When an O atom (bonded to 2 Ga and 1 Zn; 3.20 Å from the defect) at interstitial H (charge -1; as a hydroxyl; nearest metals Zn at 2.3 Å, Ga at 2.5 Å, Ga at 3.1 Å, Zn at 3.4 Å and Ga at 3.4 Å) in amorphous gallium zinc oxide with an atomic Ga:Zn ratio of 2:1 is calculated with r2SCAN (remark: not checked against measurements; a learned potential made the glass; metals trap two of the electrons; without the cell's charged background, about 0.2 eV higher per unit of positive charge; with the core hole its sign may differ), the initial-state O 1s binding-energy shift (relative to its element's mean in the defect-free film) is -0.37 eV and the initial-state O 1s binding-energy shift (relative to the same atom without the defect) is -0.34 eV.
When an O atom (bonded to 3 Ga; to 1 In and 2 Ga without the defect; 2.54 Å from the defect) at interstitial H (charge -1; as H on metal; nearest metals Ga at 1.8 Å, In at 1.9 Å, Ga at 3.1 Å, Ga at 3.3 Å and Ga at 3.3 Å) in amorphous In-Ga-Zn oxide (In:Ga:Zn = 1:3:2) is calculated with r2SCAN (remark: not checked against measurements; a learned potential made the glass; usually not the lowest form at this charge; includes a lasting rearrangement of the glass; without the cell's charged background, about 0.2 eV higher per unit of positive charge; with the core hole its sign may differ), the initial-state O 1s binding-energy shift (relative to its element's mean in the defect-free film) is -0.13 eV and the initial-state O 1s binding-energy shift (relative to the same atom without the defect) is -0.17 eV.
We ran r2SCAN on an O atom (bonded to 3 In and 1 Zn; 3.12 Å from the defect) at an O vacancy (charge 0; the missing O was bonded to 2 In and 2 Zn; nearest metals In at 1.5 Å, In at 2.0 Å, Zn at 2.5 Å, Zn at 2.9 Å and Zn at 3.0 Å) in amorphous indium zinc oxide with an atomic In:Zn ratio of 1:3 (remark: not checked against measurements; a learned potential made the glass; includes a lasting rearrangement of the glass; with the core hole its sign may differ) and found that its initial-state O 1s binding-energy shift (relative to its element's mean in the defect-free film) is 0.33 eV and its initial-state O 1s binding-energy shift (relative to the same atom without the defect) is 0.27 eV.
We ran r2SCAN on an O atom (bonded to 2 Ga and 1 Zn; 3.74 Å from the defect) at interstitial H (charge +1; as a hydroxyl; nearest metals Zn at 2.2 Å, Zn at 2.4 Å, Ga at 2.4 Å, In at 2.7 Å and Zn at 2.8 Å) in amorphous In-Ga-Zn oxide (In:Ga:Zn = 1:3:6) (remark: not checked against measurements; a learned potential made the glass; without the cell's charged background, about 0.2 eV higher per unit of positive charge; with the core hole its sign may differ) and found that its initial-state O 1s binding-energy shift (relative to its element's mean in the defect-free film) is 0.04 eV and its initial-state O 1s binding-energy shift (relative to the same atom without the defect) is 0.05 eV.
We ran r2SCAN on an O atom (bonded to 1 In, 1 Ga and 1 Zn; 3.07 Å from the defect) at an O vacancy (charge 0; the missing O was bonded to 1 In and 2 Zn; nearest metals Zn at 1.6 Å, Zn at 1.6 Å, In at 2.1 Å, Zn at 2.8 Å and In at 3.0 Å) in amorphous mixed oxide of indium, gallium and zinc in the atomic proportions 1:1:2 (remark: not checked against measurements; a learned potential made the glass; with the core hole its sign may differ) and found that its initial-state O 1s binding-energy shift (relative to its element's mean in the defect-free film) is -0.26 eV and its initial-state O 1s binding-energy shift (relative to the same atom without the defect) is -0.11 eV.
We ran r2SCAN on an O vacancy holding two H (charge +2) in amorphous In-Ga oxide (In:Ga = 3:1) (remark: not checked against measurements; a learned potential made the glass; without the cell's charged background, about 0.2 eV higher per unit of positive charge; with the core hole its sign may differ; some sites include a lasting rearrangement of the glass) and found that its initial-state O 1s binding-energy shift (averaged over the O other than a hydroxyl's within 4 Å of the defect, relative to the same atoms without it, mean over 8 sites) is 0.18 eV, its initial-state O 1s binding-energy shift (averaged over the O other than a hydroxyl's within 4 Å of the defect, relative to the same atoms without it, lowest of 8 sites) is 0.08 eV and its initial-state O 1s binding-energy shift (averaged over the O other than a hydroxyl's within 4 Å of the defect, relative to the same atoms without it, highest of 8 sites) is 0.27 eV.
We ran r2SCAN on an O atom (bonded to 1 In and 2 Ga; 2.51 Å from the defect) at an O vacancy (charge +2; the missing O was bonded to 1 In and 2 Ga; nearest metals Ga at 2.4 Å, Ga at 2.6 Å, In at 2.6 Å, In at 3.0 Å and Ga at 3.1 Å) in amorphous indium gallium oxide with an atomic In:Ga ratio of 1:5 (remark: not checked against measurements; a learned potential made the glass; includes a lasting rearrangement of the glass; without the cell's charged background, about 0.2 eV higher per unit of positive charge; with the core hole its sign may differ) and found that its initial-state O 1s binding-energy shift (relative to its element's mean in the defect-free film) is 0.09 eV and its initial-state O 1s binding-energy shift (relative to the same atom without the defect) is -0.12 eV.
We ran r2SCAN on an O atom (bonded to 1 In, 2 Ga and 1 Zn; 3.49 Å from the defect) at interstitial H (charge -1; as H on metal; nearest metals Ga at 1.6 Å, Ga at 1.8 Å, Ga at 2.8 Å, In at 3.0 Å and Ga at 3.2 Å) in amorphous mixed oxide of indium, gallium and zinc in the atomic proportions 1:2:1 (remark: not checked against measurements; a learned potential made the glass; usually not the lowest form at this charge; without the cell's charged background, about 0.2 eV higher per unit of positive charge; with the core hole its sign may differ) and found that its initial-state O 1s binding-energy shift (relative to its element's mean in the defect-free film) is -0.04 eV and its initial-state O 1s binding-energy shift (relative to the same atom without the defect) is -0.14 eV.
We ran r2SCAN on an O atom (bonded to 1 In and 2 Ga; 3.83 Å from the defect) at interstitial H (charge -1; as H on metal; nearest metals In at 1.8 Å, Ga at 2.9 Å, Ga at 3.0 Å, Ga at 3.2 Å and Ga at 3.3 Å) in amorphous In-Ga oxide (In:Ga = 1:1) (remark: not checked against measurements; a learned potential made the glass; usually not the lowest form at this charge; without the cell's charged background, about 0.2 eV higher per unit of positive charge; with the core hole its sign may differ) and found that its initial-state O 1s binding-energy shift (relative to its element's mean in the defect-free film) is 0.08 eV and its initial-state O 1s binding-energy shift (relative to the same atom without the defect) is -0.15 eV.
When an O atom (bonded to 1 In and 2 Ga; 3.45 Å from the defect) at interstitial H (charge -1; as a hydroxyl; nearest metals Ga at 2.4 Å, Ga at 2.5 Å, Ga at 2.6 Å, Ga at 2.6 Å and In at 2.8 Å) in amorphous indium gallium oxide with an atomic In:Ga ratio of 1:2 is calculated with r2SCAN (remark: not checked against measurements; a learned potential made the glass; metals trap two of the electrons, and in HSE06 such forms are almost never as stable as charge +1; includes a lasting rearrangement of the glass; without the cell's charged background, about 0.2 eV higher per unit of positive charge; with the core hole its sign may differ), the initial-state O 1s binding-energy shift (relative to its element's mean in the defect-free film) is -0.84 eV and the initial-state O 1s binding-energy shift (relative to the same atom without the defect) is -0.17 eV.
When an O atom (of a hydroxyl; neighbours Zn at 1.94 Å (which has 4 O), Zn at 1.95 Å (3 O); H at 0.976 Å; 0.98 Å from the defect) at interstitial H (charge -1; as a hydroxyl; nearest metals Zn at 2.5 Å, Zn at 2.6 Å, Ga at 2.6 Å, Zn at 2.7 Å and Zn at 3.0 Å) in amorphous In-Ga-Zn oxide (In:Ga:Zn = 5:1:6) is calculated with r2SCAN (remark: not checked against measurements; a learned potential made the glass; it may ionize in a larger cell; metals trap two of the electrons, and in HSE06 such forms are almost never as stable as charge +1; includes a lasting rearrangement of the glass; without the cell's charged background, about 0.2 eV higher per unit of positive charge; with the core hole its sign may differ), the initial-state O 1s binding-energy shift (relative to its element's mean in the defect-free film) is -0.27 eV and the initial-state O 1s binding-energy shift (relative to the same atom without the defect) is -0.39 eV.
When an O atom (bonded to 2 In; to 3 In without the defect; 1.49 Å from the defect) at interstitial H (charge -1; as a hydroxyl; nearest metals In at 2.3 Å, In at 2.7 Å, In at 2.7 Å, In at 2.8 Å and In at 3.1 Å) in non-crystalline In₂O₃ is calculated with r2SCAN (remark: not checked against measurements; a learned potential made the glass; it may ionize in a larger cell; metals trap two of the electrons, and in HSE06 such forms are almost never as stable as charge +1; includes a lasting rearrangement of the glass; without the cell's charged background, about 0.2 eV higher per unit of positive charge; with the core hole its sign may differ), the initial-state O 1s binding-energy shift (relative to its element's mean in the defect-free film) is -0.81 eV and the initial-state O 1s binding-energy shift (relative to the same atom without the defect) is -0.94 eV.
When an O atom (bonded to 1 In and 3 Zn; 2.51 Å from the defect) at an O vacancy holding two H (charge +2; as one H on metal and a hydroxyl; the missing O was bonded to 1 In and 3 Zn; nearest metals Zn at 1.7 Å, In at 1.9 Å, Zn at 2.2 Å, Zn at 2.7 Å and In at 3.3 Å) in amorphous In-Zn oxide (In:Zn = 1:2) is calculated with r2SCAN (remark: not checked against measurements; a learned potential made the glass; without the cell's charged background, about 0.2 eV higher per unit of positive charge; with the core hole its sign may differ), the initial-state O 1s binding-energy shift (relative to its element's mean in the defect-free film) is 0.46 eV and the initial-state O 1s binding-energy shift (relative to the same atom without the defect) is 0.50 eV.
When an O atom (bonded to 1 Ga and 3 Zn; 3.54 Å from the defect) at interstitial H (charge +1; as a hydroxyl; nearest metals Zn at 2.4 Å, Zn at 2.5 Å, Zn at 2.6 Å, Zn at 2.8 Å and Zn at 2.8 Å) in amorphous gallium zinc oxide with an atomic Ga:Zn ratio of 1:5 is calculated with r2SCAN (remark: not checked against measurements; a learned potential made the glass; without the cell's charged background, about 0.2 eV higher per unit of positive charge; with the core hole its sign may differ), the initial-state O 1s binding-energy shift (relative to its element's mean in the defect-free film) is 0.39 eV and the initial-state O 1s binding-energy shift (relative to the same atom without the defect) is 0.10 eV.
We ran r2SCAN on an O atom (bonded to 4 In; 3.07 Å from the defect) at interstitial H (charge -1; as a hydroxyl; nearest metals Zn at 2.5 Å, Zn at 2.6 Å, Zn at 2.6 Å, Ga at 2.7 Å and In at 2.7 Å) in amorphous mixed oxide of indium, gallium and zinc in the atomic proportions 2:1:3 (remark: not checked against measurements; a learned potential made the glass; it may ionize in a larger cell; metals trap two of the electrons, and in HSE06 such forms are almost never as stable as charge +1; without the cell's charged background, about 0.2 eV higher per unit of positive charge; with the core hole its sign may differ) and found that its initial-state O 1s binding-energy shift (relative to its element's mean in the defect-free film) is -0.15 eV and its initial-state O 1s binding-energy shift (relative to the same atom without the defect) is -0.18 eV.
When an O atom (bonded to 1 In, 1 Ga and 1 Zn; 2.83 Å from the defect) at an O vacancy holding one H (charge +1; as H on metal; the missing O was bonded to 2 In and 1 Ga; nearest metals Ga at 1.9 Å, In at 1.9 Å, In at 2.5 Å, Ga at 2.9 Å and Zn at 3.0 Å) in amorphous In-Ga-Zn oxide (In:Ga:Zn = 2:3:1) is calculated with r2SCAN (remark: not checked against measurements; a learned potential made the glass; without the cell's charged background, about 0.2 eV higher per unit of positive charge; with the core hole its sign may differ), the initial-state O 1s binding-energy shift (relative to its element's mean in the defect-free film) is -0.08 eV and the initial-state O 1s binding-energy shift (relative to the same atom without the defect) is 0.27 eV.